First-principles data

At the RPBE//rev-vdW-DF2 level, Rh(C$_2$H$_4$)(acac) on Rh(211) (acac: acetylacetonate) (remark: the same calculation in rev-vdW-DF2 missed its lab check) shows a formation energy (against Rh(s), CH4(g), H2O(g) and H2(g)) of 8.33 eV.
According to r2SCAN+rVV10//rev-vdW-DF2, EtCp adsorbed on Ir(111) (remark: the same calculation in rev-vdW-DF2 missed its lab check) has a formation energy (against CH4(g) and H2(g)) of 5.16 eV.